Simulation summary

The reaction Si-H* + Si2Cl6 → Si-Si(SiCl3)Cl2* + HCl (ligand exchange on a hydrogen-ended surface; SiCl3 = trichlorosilyl) on H-terminated Si(111) (one H per surface Si atom) (1.15 nm² surface cell) was studied in HSE06-D3(BJ)//r2SCAN+rVV10 (remark: not checked against measurements), where its E_a (from the adsorbed state) equals 2.38 eV, its transition-state energy relative to the separated reactants equals 1.88 eV, its E_a,rev (from adsorbed products) equals 1.94 eV and its overall barrier for reaction and desorption, taken as the largest uphill energy difference from any earlier to any later state equals 2.38 eV.
Within r2SCAN+rVV10, the reaction OH* + BuSH → SBu* + H2O (BuSH = butanethiol) on methyl-functionalized amorphous SiO2 (model of SiOCH) with 2.8 Si-CH3/nm² and 1.4 OH/nm² (1.45 nm² surface unit cell) (remark: this method missed its lab check on barriers; one patch of a glass that a learned potential made; the slab may have a lower form) is found to have an E_a from the adsorbed state of 1.68 eV and a transition-state energy relative to the separated reactants of 0.92 eV.
Within RPBE//r2SCAN+rVV10, the reaction H2(g) + F* → H* + HF(g) (exchange with a surface group; the two bonds swap partners) at a surface Ge atom on F-covered Ge(111) (surface cell area 1.25 nm²) (remark: not checked against measurements) is found to have an activation barrier from the adsorbed state of 1.74 eV and a transition-state energy relative to the separated reactants of 1.75 eV.
The reaction Al-O + H2O → Al-OH + H-O of one molecule with one Al-O bond in amorphous MgAl2O4 (at one 1.83 Å bond picked for a low transition state, with the attacked Al bonded to 4 O, and the leaving O to 3 Al at angles of 112° and 131° to the bond) was studied in r2SCAN+rVV10 (remark: barely checked against measurements; a learned potential made the glass; other bonds change too; probably about 0.2 eV too low, to judge by coupled cluster on molecules; the search is unsure in glasses with a metal), where its ΔE‡ relative to the molecule's lowest minimum beside the bond equals 0.10 eV.
Within optB88-vdW//r2SCAN+rVV10, the reaction Si(OH)(OtBu)3 → Si(OH)(OtBu)2* + OtBu* (Si(OH)(OtBu)3 = tris(tert-butoxy)(hydroxy)silane) on clean molybdenum (110) surface (1.12 nm² surface unit cell) (remark: r2SCAN+rVV10 missed its lab check on barriers; crowded by its periodic images; the adsorbed molecule has a nearly broken bond) is found to have an E_a from the adsorbed state of 0.18 eV.
The reaction GeCl2(g) + Cl* → GeCl3* (insertion in a surface bond) at a surface Ge atom next to Si on Cl-covered Si(001)-2×1 (2.36 nm² cell) was studied in HSE06-D3(BJ)//r2SCAN+rVV10 (remark: not checked against measurements), where its E_a (from the adsorbed state) equals 0.69 eV, its transition-state energy relative to the separated reactants equals 0.22 eV, its ΔE‡_rev equals 1.06 eV and its overall barrier height, max(E_j − E_i) over all states i and later states j equals 0.69 eV.
The reaction Hf-O + NH3 → Hf-NH2 + H-O of one molecule with one Hf-O bond in amorphous HfO2 (at the bond with the lowest transition state found) was studied in r2SCAN on r2SCAN+rVV10 geometries (remark: barely checked against measurements; a learned potential made the glass; probably about 0.2 eV too low, to judge by coupled cluster on molecules; the search is unsure in glasses with a metal; the attacked bond doesn't fully break; includes the molecule's move from another atom, where it may react more easily), where its ΔE‡ relative to the molecule's lowest minimum beside the bond equals 0.72 eV.
The reaction PH3 → PH2* + H* (with the H going to the surface's O) on a-Al2O3 with an OH site density of 7.2 sites/nm² (1.11 nm² surface unit cell) was studied in optB88-vdW//r2SCAN+rVV10 (remark: r2SCAN+rVV10 missed its lab check on barriers; includes a surface proton's move; one patch of a glass that a learned potential made; other bonds change too; the slab has a lower form), where its E_a from the adsorbed state equals 1.40 eV.